LiNiN in P-6m2 (double counting: following, kelvin: 600) was studied in PBEsol+DMFT at 600 K, paramagnetic, where its paramagnet's gap by DMFT equals 0.0 eV, its mass enhancement by DMFT equals 1.3, its electronic heat capacity coefficient γ by DMFT, per formula unit equals 4.6 mJ/(mol K²), its paramagnet's largest lasting local moment along one axis by DMFT equals 0.1 μB and its largest instantaneous local moment along one axis by DMFT equals 1.10 μB.